Within PET-OMAD-S (machine-learned potential), a (10-10) slab of NiAs-type titanium monosulphide (8.5-Å-thick slab) is found to have a surface energy γ of 1.08 J/m2.
Within GGA-PBE, a (010) slab of MoIrO5 (Amm2, orthorhombic) (3.9-Å-thick slab) is found to have a DOS within ~0.2 eV of E_F of 0.254 states/eV per atom.
Ga4TiHf (I-4m2, tetragonal) was studied in r2SCAN+SOC, where its DOS within ~0.4 eV of E_F equals 0.330 states/eV per atom.
Te substituting for I in NbSbI (P-6m2) (25% Te) was studied in rev-vdW-DF2, where its DOS within ~0.4 eV of E_F equals 0.662 states/eV per atom.
Within r2SCAN meta-GGA, the neutral Al vacancy (site 2 of 2) in Al2GaInO6 (R3, rhombohedral) (relative to the pure elements, supercell of 40 atoms) (remark: doubtful: it includes the strain energy of another functional's geometry) is found to have a formation enthalpy of 12.41 eV.
Ga4P2SbAs (I-4, tetragonal) was studied in GFN1-xTB (tight binding), where its VRH shear modulus G equals 31.48 GPa, its Young's modulus (Voigt–Reuss–Hill average) equals 80.95 GPa, its highest Γ-point phonon frequency of the simulation cell equals 311.1 cm^-1, its ν_H equals 0.286, its empirical Vickers hardness estimate equals 4.753 GPa and its isotropic aggregate V_P equals 4.777 km s⁻¹.
Within PBE+D3(BJ), a neutral S vacancy (next to 3 Ga) in InGaS2 (R3m) (28-atom cell) is found to have a computed largest E_g near the Fermi energy of 0.724 eV and a computed energy of the lowest unoccupied state relative to the highest occupied state of 0.724 eV.
The (100) surface of NbWCr2N2 (P4/nmm) (6.0 Å film) was studied in GGA-PBE (remark: doubtful), where its electron work function equals 4.20 eV.
Within r2SCAN meta-GGA, GeZrO4 (Cmmm) is found to have a computed energy band gap of 1.85 eV.
Within SCAN, the (010) surface of Ga3Al2AsSb4 (Cm) (8.6 Å film) is found to have an ionization potential (IP) of 4.88 eV.
N substituting for O in rutile TiO2 (P42/mnm) (1 in 16) was studied in PBE0, where its computed energy of the lowest unoccupied state relative to the highest occupied state equals 2.914 eV and its largest local magnetic moment (spin contribution) equals 0.557 μ_B.
Within GGA-PBEsol, a neutral O self-interstitial in LS2 (Li2Si2O5) (Ccc2, orthorhombic) (relative to the pure elements, supercell of 36 atoms) is found to have a formation enthalpy of 1.48 eV.